Calculated properties

HSE run on diamond cubic elemental silicon, indium–indium defect pair (In_Si–In_Si), charge -1, spin 1/2, about D3d symmetry, nucleus: Si with 4 Si at 2.34 to 2.36 Å, 7.55 Å from the atom with the most spin, mean of 6 alike (remark: the isotropic part lacks core polarization) finished: ²⁹Si HFC Axx (principal value of smallest magnitude) = -2.94 MHz, ²⁹Si principal hyperfine coupling constant (intermediate in magnitude) = -3.00 MHz, ²⁹Si principal hyperfine coupling constant of largest magnitude = -5.72 MHz